| Formula | Space group | Theory | Electron effective mass m* [m₀] |
|---|---|---|---|
| TiY2SiO7 | Cm | DFT (PBE) | 2.81 |
| LaCs3Br6 | Fm-3m | MS2 | 0.48 |